1. MgAl2Nb6C3 in Cc: r2SCAN N(E) within ~0.4 eV of EF 0.362 states/eV per atom, energy measured from that of the Cm ordering with an unlike-pair fraction of 67% 0.064 meV atom⁻¹
2. MoHfSi in Pnma: WC N(E) within ~0.4 eV of EF 0.456 states/eV per atom